{"compound": "Bi4Se3S2Te", "space_group": "Cm", "method": "revTPSS", "remark": "doubtful: it includes the strain energy of another functional's geometry", "energy of mixing from Bi4Se5Te and Bi4S5Te in the C2/m structure [meV/atom]": 2.638}
{"compound": "Bi4SeS4Te", "space_group": "Cm", "method": "hybrid DFT (HSE06)", "remark": "doubtful: it includes the strain energy of another functional's geometry", "energy of mixing from Bi4Se5Te and Bi4S5Te in the C2/m structure [meV/atom]": 2.607}